Computed values

Compound; System; Method; Remark; Result
Si-O bond breaking by HF + H3O⁺ (aqueous, SiO_xN_y cluster model Si(NHSiH3)(OSiH3)(OH)-OSiH3); explicit solvation by 3 extra waters, 1 molar etchant in preassociated form, associative channel, distinct from the lowest channel identified; r2SCAN-D4/SMD//B3LYP-D4; this method missed its lab check; free energy of activation ΔG_act (25 °C, max. rise from reactants or any prior minimum) 51.6 kJ mol⁻¹
the aqueous cleavage of the Y-O bond of Y(OH)2(H2O)-OSi(OH)3 (a cluster model of a silicate of Y) by HF2⁻; 3 further explicit waters, etchant at 1 mol/L, a path on which the metal first binds the new group; PBE0-D3(BJ)/SMD//B3LYP-D4; "this method missed its lab check; the metal has fewer neighbors than in many solids, so may react far more easily than its film; the metal may hold too few waters; ωB97M-V's barriers on metals are below measured ones; forms with a further bridge, which can be much lower, were left out"; "free energy of activation ΔG_act (25 °C, max. rise from reactants or any prior minimum) 36.9 kJ mol⁻¹; decadic logarithm of the Eyring–Polanyi rate per bond in s⁻¹ at 25 °C with etchant at 1 mol dm⁻³ 6.3"
the aqueous cleavage of the Si-C bond of SiF3-CH3 (a cluster model of a low-k organosilicate) by F⁻; 4 further explicit waters, etchant at 1 mol/L, an alternative to the lowest path found, associative path; ωB97M-V/SMD//B3LYP-D4; "this method missed its lab check; a structure keeps a stray imaginary mode"; free energy of activation ΔG_act (25 °C, max. rise from reactants or any prior minimum) 138.3 kJ mol⁻¹
aqueous cleavage of the Ti-N bond of Ti(OH)3-NHTi(OH)3 (a cluster model of the oxidised surface of a nitride of Ti) by water (helped by NH3); 3 additional explicit water molecules, 1 M etchant, hydrolysis; ωB97M-V/SMD//B3LYP-D4; "this method missed its lab check; the metal has fewer neighbors than in many solids, so may react far more easily than its film; the metal may hold too few waters; ωB97M-V's barriers on metals are below measured ones; forms with a further bridge, which can be much lower, were left out"; "free energy of activation ΔG_act (25 °C, max. rise from reactants or any prior minimum) 28.3 kJ mol⁻¹; decadic logarithm of the Eyring–Polanyi rate per bond in s⁻¹ at 25 °C with etchant at 1 mol dm⁻³ 7.8"
aqueous-phase oxidation of InCl2(H2O)-AsH2 (a model cluster for InAs) with Br2 at the In-As bond; single-step oxidation in 1 M etchant, 3 extra water molecules treated explicitly; ωB97M-V/C-PCM//B3LYP-D4; "this method missed its lab check; rough, as its top isn't a saddle; the metal has fewer neighbors than in many solids, so may react far more easily than its film; the metal may hold too few waters; ωB97M-V's barriers on metals are below measured ones"; "free energy of activation ΔG_act (25 °C, max. rise from reactants or any prior minimum) 17.4 kJ mol⁻¹; decadic logarithm of the Eyring–Polanyi rate per bond in s⁻¹ at 25 °C with etchant at 1 mol dm⁻³ 9.8"
aqueous Hf-O scission with HCl as the etching species (Hf(OH)3-OHf(OH)3 cluster for HfO2); with 3 extra waters treated explicitly, 1 mol L⁻¹ preassembled etchant, metal first coordinates the incoming group; PBE0-D3(BJ)/SMD//B3LYP-D4; "this method missed its lab check; the metal has fewer neighbors than in many solids, so may react far more easily than its film; the metal may hold too few waters; ωB97M-V's barriers on metals are below measured ones; forms with a further bridge, which can be much lower, were left out"; "free energy of activation ΔG_act (25 °C, max. rise from reactants or any prior minimum) 50.0 kJ mol⁻¹; log10 of the Eyring rate constant per bond (s⁻¹) at 25 °C and 1 M preassociated etchant 4.0"
F⁻-induced Si–N bond scission in Si(NH2)2F-NHSiH3 (a cluster representing silicon nitride) in water; 4 additional explicit water molecules, 1 M etchant, associative mechanism, second alternative to the lowest pathway found; LC-ωPBE-D3(BJ)/SMD//B3LYP-D4; "this method missed its lab check; ωB97M-V's Si-N barriers are far below those from measured etch rates"; free energy of activation ΔG_act (25 °C, max. rise from reactants or any prior minimum) 88.1 kJ mol⁻¹
Ge-O bond breaking by F⁻(aq) in GeO2 modeled as a Ge(OH)3-OGe(OH)3 cluster; 3 additional explicit water molecules, 1 M etchant, associative mechanism; LC-ωPBE-D3(BJ)/SMD//B3LYP-D4; this method missed its lab check; "free energy of activation ΔG_act (25 °C, max. rise from reactants or any prior minimum) 62.1 kJ mol⁻¹; decadic logarithm of the Eyring–Polanyi rate per bond in s⁻¹ at 25 °C with etchant at 1 mol dm⁻³ 1.9"
aqueous cleavage of the Si-N bond of Si(NHSiH3)3-NH2 (a cluster model of silicon nitride) by water (helped by acetic acid); 3 added explicit waters, c(etchant) = 1 mol/L, associative path instead of the lowest path located; r2SCAN-D4/SMD//B3LYP-D4; "this method missed its lab check; ωB97M-V's Si-N barriers are far below those from measured etch rates"; free energy of activation ΔG_act (25 °C, max. rise from reactants or any prior minimum) 29.2 kJ mol⁻¹
the aqueous cleavage of the Si-Si bond of SiHF2-SiH3 (a cluster model of silicon) by F⁻; 3 further explicit waters, etchant at 1 mol/L, associative path; r2SCAN-D4/SMD//B3LYP-D4; this method missed its lab check; "free energy of activation ΔG_act (25 °C, max. rise from reactants or any prior minimum) 61.4 kJ mol⁻¹; decadic logarithm of the Eyring–Polanyi rate per bond in s⁻¹ at 25 °C with etchant at 1 mol dm⁻³ 2.0"
cleavage of the Si–N bond of the silicon nitride cluster model Si(NH2)F2-N(SiH3)2 by HF in aqueous solution; 3 additional explicit water molecules, 1 M etchant, associative mechanism; ωB97M-V/C-PCM//B3LYP-D4; "this method missed its lab check; ωB97M-V's Si-N barriers are far below those from measured etch rates"; "free energy of activation ΔG_act (25 °C, max. rise from reactants or any prior minimum) 42.1 kJ mol⁻¹; decadic logarithm of the Eyring–Polanyi rate per bond in s⁻¹ at 25 °C with etchant at 1 mol dm⁻³ 5.4"
the aqueous cleavage of the Si-Si bond of SiHF-Si on an edge of a ten-atom cage cut from silicon and capped with H, as on a (100) face (a cluster model of silicon) by F⁻; 3 further explicit waters, etchant at 1 mol/L, associative path; ωB97M-V/SMD//B3LYP-D4; "this method missed its lab check; B3LYP-D4 and ωB97M-V disagree, so the saddle may be misplaced"; "free energy of activation ΔG_act (25 °C, max. rise from reactants or any prior minimum) 46.9 kJ mol⁻¹; decadic logarithm of the Eyring–Polanyi rate per bond in s⁻¹ at 25 °C with etchant at 1 mol dm⁻³ 4.6; base-10 logarithm of the second-order rate constant per bond in L/(mol·s) from the Eyring equation at 25 °C and infinite dilution 4.6"
reaction of HF2⁻(aq) with the silicon nitride model cage Si4(NH)6 that breaks the Si–N bond of Si(NH2)-NH at one corner (remaining corners terminated with H); 3 additional explicit water molecules, 1 M etchant, associative mechanism; LC-ωPBE-D3(BJ)/SMD//B3LYP-D4; "this method missed its lab check; ωB97M-V's Si-N barriers are far below those from measured etch rates"; "free energy of activation ΔG_act (25 °C, max. rise from reactants or any prior minimum) 37.3 kJ mol⁻¹; decadic logarithm of the Eyring–Polanyi rate per bond in s⁻¹ at 25 °C with etchant at 1 mol dm⁻³ 6.3"
Si–O bond cleavage in Si(OH)F2-OSiH3 (a cluster model of SiO2) by NH2O⁻ in aqueous solution; 3 added explicit waters, c(etchant) = 1 mol/L, associative path instead of the lowest path located; ωB97M-V/C-PCM//B3LYP-D4; this method missed its lab check; free energy of activation ΔG_act (25 °C, max. rise from reactants or any prior minimum) 91.7 kJ mol⁻¹
the aqueous cleavage of the Si-O bond of Si(CH2Cl)(OH)2-OSiH3 (a cluster model of a low-k film or a silane's monolayer) by OH⁻; 3 further explicit waters, etchant at 1 mol/L, associative path; ωB97M-V/C-PCM//B3LYP-D4; this method missed its lab check; "free energy of activation ΔG_act (25 °C, max. rise from reactants or any prior minimum) 51.0 kJ mol⁻¹; decadic logarithm of the Eyring–Polanyi rate per bond in s⁻¹ at 25 °C with etchant at 1 mol dm⁻³ 3.9"
aqueous F⁻ attack on cluster-modeled low-k organosilicate (Si(OSiH3)(OH)2-CH3) with Si-C bond rupture; 3 additional explicit water molecules, 1 M etchant, associative mechanism; DLPNO-CCSD(T)/CBS//B3LYP-D4 plus ωB97M-V/SMD solvation; this method missed its lab check; "free energy of activation ΔG_act (25 °C, max. rise from reactants or any prior minimum) 166.1 kJ mol⁻¹; decadic logarithm of the Eyring–Polanyi rate per bond in s⁻¹ at 25 °C with etchant at 1 mol dm⁻³ -16.3"
wet chemical oxidation of the Si-Si bond of SiH2(SiH3)-SiH3 (Si cluster model) with aqueous Br2; single-step oxidation in 1 M etchant, 3 extra water molecules treated explicitly; ωB97M-V/C-PCM//B3LYP-D4; "this method missed its lab check; a lower path may exist"; "free energy of activation ΔG_act (25 °C, max. rise from reactants or any prior minimum) 87.9 kJ mol⁻¹; decadic logarithm of the Eyring–Polanyi rate per bond in s⁻¹ at 25 °C with etchant at 1 mol dm⁻³ -2.6"
hydrolytic cleavage of the silicon–carbon bond in Si(OH)3-CH(SiH3)2 (a molecular model for SiC or SiCO) by H3O⁺ in aqueous acid; 1 M etchant, 3 more waters treated explicitly, direct channel with no intermediate adduct, distinct from the lowest-lying path found; ωB97M-V/SMD//B3LYP-D4; "this method missed its lab check; probably too high, as the hydronium must stay beside the bond"; free energy of activation ΔG_act (25 °C, max. rise from reactants or any prior minimum) 178.1 kJ mol⁻¹
the aqueous cleavage of the Si-Si bond of Si(OH)3-SiH3 (a cluster model of silicon) by F⁻; 1 further explicit water, etchant at 1 mol/L, associative path; LC-ωPBE-D3(BJ)/SMD//B3LYP-D4; "this method missed its lab check; with so few waters the separated reactants lie too high, so the etchant seems too reactive"; "free energy of activation ΔG_act (25 °C, max. rise from reactants or any prior minimum) 31.5 kJ mol⁻¹; decadic logarithm of the Eyring–Polanyi rate per bond in s⁻¹ at 25 °C with etchant at 1 mol dm⁻³ 7.3"
OH⁻-mediated cleavage of the Si–O bond of Si(OH)2-O in cyclic Si(OH)2O(SiH2O), a molecular model of strained SiO2, in water; 3 additional explicit water molecules, 1 M etchant, associative mechanism; r2SCAN-D4/SMD//B3LYP-D4; this method missed its lab check; "free energy of activation ΔG_act (25 °C, max. rise from reactants or any prior minimum) 38.7 kJ mol⁻¹; decadic logarithm of the Eyring–Polanyi rate per bond in s⁻¹ at 25 °C with etchant at 1 mol dm⁻³ 6.0"
aqueous-phase oxidation of Ge(SiH3)(OH)2-SiH3 (a model cluster for SiGe) with H2O2 at the Ge-Si bond; reactants plus 6 explicit H2O, etchant conc. 1 M, multistep oxidative route; LC-ωPBE-D3(BJ)/SMD//B3LYP-D4; "this method missed its lab check; ωB97M-V's barriers for Ge and SiGe are far above those from measured etch rates"; "free energy of activation ΔG_act (25 °C, max. rise from reactants or any prior minimum) 113.0 kJ mol⁻¹; decadic logarithm of the Eyring–Polanyi rate per bond in s⁻¹ at 25 °C with etchant at 1 mol dm⁻³ -7.0"
aqueous cleavage of the Si-Cl bond of Si(OSiH3)3-Cl (a cluster model of SiO2 with leftover Cl) by F⁻; 3 additional explicit water molecules, 1 M etchant, associative mechanism; LC-ωPBE-D3(BJ)/SMD//B3LYP-D4; "this method missed its lab check; rough, as its top isn't a saddle"; "free energy of activation ΔG_act (25 °C, max. rise from reactants or any prior minimum) 48.2 kJ mol⁻¹; decadic logarithm of the Eyring–Polanyi rate per bond in s⁻¹ at 25 °C with etchant at 1 mol dm⁻³ 4.3"
hydrolytic Si-O cleavage of SiF3-OB(OH)2 (a cluster representing borosilicate glass) by liquid water; pure water, 3 explicit water molecules added, via the associative pathway; ωB97M-V/C-PCM//B3LYP-D4; this method missed its lab check; "free energy of activation ΔG_act (25 °C, max. rise from reactants or any prior minimum) 34.5 kJ mol⁻¹; log10 of the Eyring rate constant per bond (s⁻¹) in pure water at 25 °C 6.7"
aqueous cleavage of the Si-Si bond of SiH(OH)-SiH2 in the ring SiH(OH)(SiH2)3 (a cluster model of amorphous silicon) by F⁻; 3 additional explicit water molecules, 1 M etchant, associative mechanism; DLPNO-CCSD(T)/CBS//B3LYP-D4 plus ωB97M-V/SMD solvation; this method missed its lab check; "free energy of activation ΔG_act (25 °C, max. rise from reactants or any prior minimum) 41.9 kJ mol⁻¹; decadic logarithm of the Eyring–Polanyi rate per bond in s⁻¹ at 25 °C with etchant at 1 mol dm⁻³ 5.4"